InScSe<sub>2</sub> (R-3m) was studied in HSE06+D3, where its theoretical least direct gap equals 1.40 eV, its theoretical band gap with spin-orbit coupling equals 0.31 eV, its density equals 5.48 g/cm³ and its energy above competing phases equals 37 meV/atom.
Ge3Ir2Te3 (R-3) was studied in HSE06, where its theoretical band gap equals 1.3 eV.
NbIrSi (F-43m) was studied in HSE06, where its theoretical least direct gap equals 1.75 eV and its theoretical band gap with spin-orbit coupling equals 1.13 eV.
TaSeCl (F-43m) was studied in vdW-DF-cx, where its net magnetic moment equals 0.0 μB/atom.
the Al<sub>23</sub>GdSi<sub>6</sub>O<sub>48</sub> (20-1) surface (Pm) was studied in r2SCAN, where its surface energy equals 1.1 J/m2.
4H-zinc(II) selenide (P6<sub>3</sub>mc) was studied in HSE06, where its theoretical band gap equals 2.5 eV. Experiment gives ZnSe (F-43m) a band gap of 2.67 eV (300 K, direct).
CdHg<sub>5</sub>Li<sub>12</sub>Si<sub>6</sub>O<sub>24</sub> (Pm) was studied in r2SCAN, where its net magnetic moment equals 0.0 μB/atom.
A neutral O-site vacancy in Mn<sub>4</sub>Sr<sub>3</sub>NaO<sub>12</sub> (P-3m1) was studied in r2SCAN, where its change of the net moment by a vacancy equals 1 μB.
the CaHg<sub>3</sub>Cd<sub>3</sub>O<sub>7</sub>HCl (001) surface (C2/m) was studied in band alignment in G0W0 (on r2SCAN's bands), where its ionisation energy by G0W0 equals 9.85 eV and its electron affinity by G0W0 at the most stable face equals 7.36 eV.
Within r2SCAN, the Au<sub>2</sub>Cu<sub>6</sub>Pd<sub>4</sub>Y (011) surface (Cm) is found to have a surface energy of 1.4 J/m2.
Ir<sub>7</sub>Mg<sub>4</sub>Ge<sub>6</sub> (Im-3m) was studied in r2SCAN, where its volume equals 16 Å³/atom.
MgYLaO<sub>4</sub> (Pnma) was studied in r2SCAN, where its shear modulus equals 35 GPa and its Young's modulus equals 94 GPa.